Formula & System & Method & Remark & Result \\
\hline
one silver atom incorporated substitutionally on the silicon sublattice of tetragonal MoSi2 at 2.3 Å below the Mo/Si-terminated (110) surface & - & rev-vdW-DF2 & - & Ag height above the topmost atoms of the clean surface -2.17 Å; Ag displacement from the ideal lattice site 0.10 Å; nearest-neighbor Ag–Si distance 2.56 Å; nearest-neighbor Ag–Mo distance 2.72 Å; AIM atomic charge q_Ag -0.43 e; greatest distance moved by a host atom 0.27 Å \\
N-terminated ε-TaN(10-11) with one Ta atom 0.6 Å below the surface replaced by Ag & structural relaxation displaces silver from the site & rev-vdW-DF2 & metastable, as the impurity lies lower away from the site & Ag height above the topmost atoms of the clean surface 0.22 Å; Ag displacement from the ideal lattice site 1.01 Å; nearest-neighbor Ag–N distance 2.14 Å; nearest-neighbor Ag–Ta distance 2.89 Å; AIM atomic charge q_Ag 0.35 e; greatest distance moved by a host atom 0.19 Å \\